{"formula": "an O vacancy with added 2 F near the interface of SiO2 on the polar faces of Al0.25Ga0.75N", "case": "1.0 Å into the amorphous SiO2 from interface 1, the metal face, (0001), of Al0.25Ga0.75N against SiO2", "xc": "hybrid DFT (HSE06)", "remark": "one site in one model; includes a wider rearrangement of the stack; not checked against measurements", "defect passivation energy with a reservoir of F2 molecules and a mid-gap Fermi level in Al0.25Ga0.75N (negative for an exothermic reaction) [eV]": -9.06, "passivation reaction energy (negative if exothermic) from 2 HF, releasing H2 (Fermi level at mid-gap of Al0.25Ga0.75N) [eV]": -3.25}